{"formula": "Na2HgSnSe3S", "sg": "P1", "xc": "PBEsol", "remark": "doubtful", "total (electronic + ionic) dielectric constant": 11.3}
{"formula": "InPSSe3", "sg": "P1", "xc": "PBEsol", "total (electronic + ionic) dielectric constant": 11.4}